[r2SCAN] Hf4SbC2As (P-6m2): mean density of states in a window of roughly ±0.2 eV centred on EF = 0.475 states/eV per atom
[LDA] HfV3O8 (Immm): net magnetic moment μ = 0.2 μB/atom
[LDA] Ge3C (P3m1), -0.8% biaxial strain in the (10-10) plane: cell volume per atom = 17 A^3/atom
[PBEsol] Hf2 N3 Ti2 (I4/mmm, No. 139): frequency of the lowest Γ-point optical mode (negative values denote imaginary frequencies) = 164.2 cm-1, basal-plane ρe-ph at 300 K = 35.18 μΩ·cm, c-axis resistivity due to electron-phonon scattering at 300 K = 32.96 μΩ·cm, dimensionless electron–phonon coupling λel-ph = 0.470, electron MFP at 300 K = 4.888 nm
[PBEsol] LiBaBi (P63/mmc): harmonic mean of the directional hole effective masses = 0.112 m_e, Hill shear modulus = 23.01 GPa, polycrystalline Young's modulus (Hill) = 54.90 GPa, second-order elastic constant C11 = 66.70 GPa, second-order elastic constant C12 = 12.06 GPa
[vdW-DF-cx] Bi1 Sb1 Se2 Te1 (P2_1/m, No. 11): cell volume per atom = 29 A^3/atom
[r2SCAN] Ca1 Cl2 Cs2 I2 (I4/mmm, No. 139) (remark: without LO-TO splitting): ω_max(Γ) = 237 cm-1
[r2SCAN] Sc1 Y4 (I4/m, No. 87): ρ0λ along c = 10.56 10⁻¹⁶ Ω m²